DFT results

K2BaCoO4 [I-42m] was studied in r²SCAN+U, where its calculated lowest direct bandgap equals 2.10 eV.
CeSnCl₆ (cerium tin chloride) [#163] was studied in r²SCAN+rVV10, where its net magnetization equals 0.00 Bohr magnetons per atom.
AgIn₂Te₄ (silver indium telluride) [#82] was studied in r²SCAN+rVV10, where its heat of formation equals -0.28 eV per atom.
potassium aurate (KAuO₂) [#63] was studied in r²SCAN, where its net magnetization equals 0.00 Bohr magnetons per atom.